pair of bare Ru(0001) and, as its reference, amorphous HfO2 with 6.7 OH/nm², initial uptake of bis(ethylcyclopentadienyl)ruthenium after the inhibitor butanal (100 Pa; a full layer wherever it stays), at 10 Pa precursor
functional: transition-state theory on optB88-vdW//r2SCAN+rVV10 (no better than guessing on published processes)
remark: r2SCAN+rVV10 missed its lab check on sticking probabilities; first steps on ideal surfaces, not a film's selectivity; one patch of a glass that a learned potential made; this approach missed its lab check on selectivity; uptake on HfO2 is rough; uptake on Ru(0001) is rough
decadic logarithm of the uptake rate ratio r(Ru(0001))/r(HfO2) at 350 °C: 0.4

BH3* → BH2* + H* on Mo(110) precovered with 7.1 F/nm², simulation cell of 1.12 nm² in the surface plane
functional: RPBE//rev-vdW-DF2
remark: the layer rearranges into a higher form than its reference, and a lower one may exist
activation barrier relative to the adsorbed reactant: 0.40 eV
activation energy of the reverse reaction from the separately adsorbed products: 0.36 eV
transition-state destabilisation relative to the clean surface, both energies referenced to the gas (positive = less stable): 0.92 eV

gas-phase dissociative ionization e⁻ + InMe2(nBu) → InMe2 + nBu⁺ (rearranged) + 2 e⁻
functional: PBE0-D3(BJ)//ωB97X-D3(BJ)
remark: not checked against measurements
thermochemical threshold at 0 K: 9.46 eV

isolated system of one neutral copper atom and one neutral rhenium atom, lowest-energy spin-unrestricted solution found
functional: scalar-relativistic r2SCAN
difference between the numbers of majority- and minority-spin electrons at 0.9 Å: 2
difference between the numbers of majority- and minority-spin electrons at 1 Å: 2
difference between the numbers of majority- and minority-spin electrons at 1.1 Å: 2
difference between the numbers of majority- and minority-spin electrons at 1.2 Å: 4
difference between the numbers of majority- and minority-spin electrons at 1.3 Å: 4
difference between the numbers of majority- and minority-spin electrons at 1.4 Å: 4

dissociation of gaseous HNiPr2 into CH3CHNHCH(CH3)2 and CH3, parent molecule: diisopropylamine
functional: CCSD(T)//ωB97X-D3(BJ)
remark: not checked against measurements
D_0: 3.44 eV

SiH2N(CH3)2* → N(CH3)2* + SiH2* on hex. MoSi2(10-11) (Si-term.)
functional: harmonic transition-state theory on RPBE//rev-vdW-DF2
remark: the surface itself rearranges; further bonds break past the saddle
log10 of the forward rate constant in s⁻¹ at 200 °C: 9.3
log10 of the forward rate constant in s⁻¹ at 300 °C: 9.9
log10 of the forward rate constant in s⁻¹ at 400 °C: 10.4

polar orthorhombic (Pca21) Hf0.5Zr0.5O2 with Gd on 6.25% of the cation sites and compensating vacancies on 1.56% of the O sites, (111) film at +1% biaxial strain, one quasi-random Hf15Zr15Gd2O63 cell, uniform polarization reversal with oxygen crossing the cation planes, through Pbcm
functional: HSE06 on r2SCAN+rVV10 geometries
remark: not checked against measurements
polarization reversal barrier: 176.2 meV per formula unit

the reactant complex of the gas-phase ligand exchange Ru(EtCp)2 + AlCl3 → Ru(EtCp)Cl + Al(EtCp)Cl2, singlet
functional: ωB97M-V//ωB97X-D3(BJ)
remark: not checked against measurements
ΔH_298 with respect to the isolated reactants: -73.9 kJ mol⁻¹

amorphous mixed oxide of indium, gallium and zinc in the atomic proportions 1:2:1, Zn atom (neighbours O at 1.94, 1.97, 2.15 and 2.43 Å; H at 1.66 Å; nearest metal Zn at 2.97 Å; 1.66 Å from the defect) at an O vacancy holding one H (charge -1; as H on metal; the missing O was bonded to 1 In, 1 Ga and 1 Zn; nearest metals In at 2.0 Å, Zn at 2.1 Å, Ga at 2.6 Å, Ga at 3.2 Å and Zn at 3.5 Å)
functional: r²SCAN
remark: such values missed their lab check; a learned potential made the glass; metals trap two of the electrons, and in HSE06 such forms are almost never as stable as charge +1; includes a lasting rearrangement of the glass
⁶⁷Zn quadrupole coupling constant (C_Q): 17.3 MHz
quadrupolar asymmetry parameter ηQ: 0.75

monoclinic (P21/c) ZrO2 with Y on 6.25% and Ce on 3.12% of cation sites and compensating vacancies on 1.56% of O sites, fully relaxed, single Zr29Y2CeO63 SQS
functional: r2SCAN+rVV10
average transverse effective charge Z*T of Y: 3.97 e
average transverse effective charge Z*T of Zr: 5.29 e
average transverse effective charge Z*T of Ce: 5.45 e
average transverse effective charge Z*T of O: -2.65 e

bare monoclinic HfO2(001), C atom (in C2H3O; bonded to 3 H and C) of reacted acetic acid (split into C2H3O (on Hf and O) and OH (on Hf)), coverage 0.95 per nm²
functional: PBEsol ΔSCF on r2SCAN+rVV10 geometries
remark: not checked against measurements; the surface is metastable, as it has a lower form; other products may be lower
C 1s binding energy shift relative to C bonded to 3 H and C in gas-phase AcOH: -0.49 eV

Ti adatom on hcp Ru(11-20), one per simulation cell, in-plane cell area 80 Å²
functional: r2SCAN + Boltzmann transport
remark: this method missed its lab check
1 - p (0 for a specular surface): 0.717
direction-averaged (ρ − ρ_bulk)·d per surface of a thick film: 5.52 μΩ cm nm
resistivity size-effect coefficient per surface, Δρ × t, thick-film limit, transport along [0001]: 3.04 μΩ cm nm
resistivity size-effect coefficient per surface, Δρ × t, thick-film limit, transport along [1-100]: 8.01 μΩ cm nm
diffuse surface scattering cross section per defect: 7.1 Å²
defect-induced increase in the resistivity-thickness product, scaled to a defect density of 1 nm⁻²: 0.55 μΩ cm nm